Calculated properties

crystal	method	result
O/Ru(1 ML)/Pd/Ru(0001) system subjected to +2% strain	PET-MAD (a learned potential)	E_ads(O) at 1/4 ML -4.14 eV; energy of adsorption of additional oxygen from 1/4 up to 1/2 monolayer coverage -3.68 eV; differential Ead of O (θ from 1/2 to 1 ML) -2.77 eV; out-of-plane O vibration frequency at 1/4 monolayer 501 cm^-1
sample 19 of silicon contacted by amorphous Ti0.50Si0.50 with the Si atom at site 4 of plane 2 (adjacent to 1 Ti and 4 Si) replaced by Ga	PET-MAD (a learned potential, unrelaxed)	E_seg (bulk → site) -0.207 eV
O on Al(111) under -4.5% strain	HSE06 (our DFT code, free layers: 2, k points: 12, layers: 7)	E_ads(O) at 1/4 ML -4.21 eV; energy of adsorption of additional oxygen from 1/4 up to 1/2 monolayer coverage -4.39 eV; differential Ead of O (θ from 1/2 to 1 ML) -4.59 eV; work function change at 1/4 ML 0.11 eV
oxygen adsorbed on Ru(0001) after dosing 30 L O2 at 450 K	kinetic Monte Carlo on r2SCAN (VASP)	atomic oxygen coverage Θ 0.46 ML
H diffusion along Si⁰–Si¹⁺–O in model H of a thick SiO2/Si(001) interface (entry 29, d(Si–Si) = 2.36 Å, ∠Si–O–Si = 145°)	HSE06 (VASP, on a learned potential's structure)	defect formation energy relative to the atom in c-Si -0.317 eV; E_mig 0.415 eV
oxygen on a monolayer of Rh on Rh on Os(0001)	the mean of r2SCAN and BEEF-vdW	E_ads(O) at 1/4 ML -2.21 eV; energy of adsorption of additional oxygen from 1/4 up to 1/2 monolayer coverage -1.54 eV; differential Ead of O (θ from 1/2 to 1 ML) -0.881 eV; energy cost of switching the first and second atomic layers with O on the surface 0.00 eV/atom
the insertion of BCl into H3Ge-Cl	MP2 (PySCF)	entrance-channel well depth 8.96 kJ mol⁻¹; barrier to insertion 33.59 kJ mol⁻¹; reaction energy ΔE -287.60 kJ mol⁻¹
a Σ9(221) grain boundary in Ir	r2SCAN (our DFT code, on a learned potential's structure)	specific GB resistivity γ 0.6417 fΩ m²
selenium impurity occupying silicon site 1 in plane 3, surrounded by 4 Si, at an amorphous Ti0.50Si0.50 contact on silicon (wide sample 1)	r2SCAN (VASP, relaxed)	E_seg (bulk → site) -0.211 eV; electron barrier height shift -0.171 eV; ΔV (doped − undoped) -1.42 Å³
S for Si in plane 4 (site 8, with 4 Si as neighbours) at a contact of amorphous Ti0.50Si0.50 on Si, wide sample 7	PET-MAD (a learned potential, unrelaxed)	E_seg (bulk → site) -0.135 eV
Cu Σ9(114) GB with interstitial O at site 1	LDA (SIESTA, unrelaxed, minimal basis)	specific GB resistivity γ 0.3532 fΩ m²
B-on-Si defect in atomic layer 5 (site 4, next to 4 Si atoms) of the Si/amorphous Ti0.50Si0.50 junction, sample 1	a tunnelling model on HSE06 + spin-orbit coupling	log10(contact resistivity in ohm-cm²) -9.20
Co Σ19(331) GB with B substituting for Co at the open site	PET-OMATPES (a learned potential, grain ang: 16, relaxed ang: 12)	E_seg per defect -1.06 eV; grain boundary energy per unit area 0.112 J m⁻²; grain-boundary free volume 0.595 Å
Σ3(111) grain boundary in W with its roomy atom taken out and its tight atom taken out	r2SCAN (our DFT code, relaxing)	E_seg per defect -3.50 eV; grain boundary energy per unit area 2.73 J m⁻²; grain-boundary free volume 0.316 Å; specific GB resistivity γ 1.337 fΩ m²
carbon impurity occupying silicon site 1 in plane 4, surrounded by 4 Si, at an amorphous Ti0.50Si0.50 contact on silicon (wide sample 5)	a tunnelling model on r2SCAN (VASP, relaxed, cutoff ev: 450)	log10(contact resistivity in ohm-cm²) -9.13
ruthenium (10-13) grain boundary co-doped with carbon (interstitial site 1) and sulfur (tight substitutional site)	PET-MAD (a learned potential)	E_seg per defect -0.691 eV; grain-boundary free volume 0.927 Å